Calculated properties

Formula, Symmetry, Method, Remark, Excess enthalpy over a mechanical mixture of F-43m CuBr and F-43m AgBr [meV per atom]
CuAg3Br4, P-43m, r²SCANh, doubtful: it includes the strain energy of another functional's geometry, 3.509